Computed values

With GGA-PBEsol, we obtain for Mn substituting for Co (site 7 of 7) in Fe5Co7 in P3m1 (4.76% Mn) (remark: doubtful) a density of states within about 0.4 eV of the Fermi level of 1.409 states/eV per atom, a spin polarisation near the Fermi level of -5.25 %, a net spin moment of the cell of 24.1 μB and a largest spin moment on one atom of 2.067 μB.